Calculated properties

BaSr2In4O9 (R32) by PBEsol (remark: doubtful: the cell and its end members may not have kept one structure) → energy of mixing from Ba3In4O9 and Sr3In4O9 in the R32 structure -4.879 meV/atom